Task: estimate the r2SCAN-L result for Ti4C2AsP (space group P-6m2).
Answer: formation energy from the elements -1.0 eV/atom

Q: What does r2SCAN give for V7Cr (space group P-4m2)?
A: The formation energy from the elements is 0.1 eV/atom.